{"formula": "Bi4 Cd1 Mg3 Na2 Rb2", "sg": "Fmm2, no. 42", "xc": "r2SCAN meta-GGA", "mean electron mass [m_e]": 0.06}